First-principles data

compound & space group & case & functional & remark & highest Γ-point phonon frequency [cm-1] \\
\hline
C$_8$H$_4$As$_2$ & P2$_1$/c, no. 14 & at a pressure of 2 GPa & r2SCAN+D3(BJ) & without LO-TO splitting & 3194 \\
In5PAs3Sb & Imm2 & - & GFN1-xTB (tight binding) & without LO-TO splitting & 325 \\
PbZr$_5$C$_3$Ge$_3$ & P3m1, no. 156 & - & PET-MAD-S 1.6 (machine-learned potential) & without LO-TO splitting & 636 \\
Ni3Ir2PtCu9 & Cm & - & PET-OMat-S (machine-learned potential) & without LO-TO splitting & 261 \\